First-principles data

formula	symmetry	case	method	remark	result	measured
Rh$_2$CdMg$_3$	#65	-	DFT-PBEsol	-	energy of formation -0.3 eV per atom	-
Sn$_2$Ge$_3$SSe$_4$	#160	-	DFT-HSE06	-	energy of formation -0.2 eV per atom	-
Ca2C4N4Se3S	P1	-	BLYP	-	hole mass (harmonic mean over directions) 2.748 m_e	-
SnAlF$_5$	#71	-	DFT-r2SCAN	-	computed band gap 4.1 eV	-
RbAlO$_2$	#122	-	DFT-PBEsol	without LO-TO splitting	top optical phonon 864 cm⁻¹	-
Cu$_2$CdGeTe$_2$Se$_2$	#5	-	DFT-r2SCAN	-	energy of formation -0.3 eV per atom	-
Ga4C3	R-3m	+1.6% biaxial strain in the (0001) plane	DFT-HSE06	without LO-TO splitting	top optical phonon 708 cm⁻¹	-
ZnY$_2$O$_4$	#63	-	vdW-DF-cx	-	hole mass (harmonic mean over directions) 0.967 m_e	-
FeIr$_3$	#123	biaxial ε$_∥$ = +2.4%, (110) plane	DFT-r2SCAN	-	density of states within about 0.4 eV of the Fermi level 0.959 states/eV per atom; highest zone-centre vibration of the computed cell 202.7 cm⁻¹; largest spin moment on one atom 3.305 μB; energy relative to the unstrained cell 29.61 meV/atom; mean in-plane stress, positive in tension 13.62 GPa	-
Co2HfSi2	I4/mmm	+3% biaxial strain in the (100) plane	PET-MAD-S 1.6 (machine-learned potential)	-	energy relative to the unstrained cell 22.42 meV/atom; mean in-plane stress, positive in tension 8.725 GPa	-
Ta4Nb4MnFe	Cmmm	+1.6% uniaxial strain along [010]	DFT-PBEsol	-	volume 16 Å³ per atom	-
CoPt$_2$Cu$_3$	#63	-	DFT-HSE06	-	net moment 0.4 μB per atom	-
In$_2$Te	#164	-	WC+SOC	-	computed band gap 0.0 eV	-
SrPbP	#129	P = 1.5 GPa	DFT-PBEsol	-	density of states within about 0.2 eV of the Fermi level 0.255 states/eV per atom	-
TaTiSiC$_3$	#156	-	DFT-HSE06	-	volume 12 Å³ per atom	-
ZrGe	Cmcm	-	DFT-HSE06	-	computed band gap 0.0 eV	ZrGe (Pnma): band gap = 0 eV (metallic, no gap)